Computed values

Si, sulfur–boron defect pair (S(Si)–B(Si)), charge 0, spin 1/2, about C3v symmetry, nucleus: Si with 4 Si at 2.36 Å, 9.33 Å from the atom with the most spin, mean of 3 alike / DD-PBE0 on HSE06 geometries (remark: probably depends on the cell's size; rough, as it's sensitive to the k-mesh; the isotropic part lacks core polarization) / A_iso(²⁹Si) -18.4 MHz / A_dip(²⁹Si) (A∥ = A_iso + 2A_dip) -0.13 MHz